compound & symmetry & case & method & ionisation energy [eV] \\
\hline
tetragonal B2Te5 (100) surface & I4/m & 8.0 Å thick film & GGA-PBE & 4.92 \\